Computed values

* ScHfRu2 (space group Fm-3m), (331) surface: r2SCAN WF 3.82 eV